Computed values

At the r²SCAN+rVV10 level, the (110) ordered Cd₀.₈₇₅Zn₀.₁₂₅Te surface (F4̄3m) (Cd₃ZnTe₄-terminated, with Te beneath, from the bulk band edges) shows an ionization potential of 5.52 eV.

According to r²SCAN+U+rVV10, Cl₈V₃ (C2/m) has an energy per unit area required to peel a layer from the bulk of 13.1 meV/Å², an energy of exfoliation of 52 meV/atom, a single-layer ionization energy (IE) of 6.05 eV, an electron affinity of an isolated layer of 5.84 eV and a M_tot (monolayer) of 7 μB per formula unit.